Calculated properties

Q: What does HSE06 on r2SCAN geometries give for an In atom (bonded to 5 O; 3.99 Å from the defect) at interstitial H (charge +1; as a hydroxyl; nearest metals Zn at 2.5 Å, In at 2.6 Å, Zn at 2.6 Å, Ga at 2.7 Å and Zn at 2.9 Å) in amorphous InGaZnO4 of low density (5.53 g/cm³) (remark: such values missed their lab check, which had only other elements; a learned potential made the glass; the structure isn't a minimum in HSE06; includes a lasting rearrangement of the glass)?
A: The C_Q (e²qQ/h) of ¹¹⁵In is 272 MHz.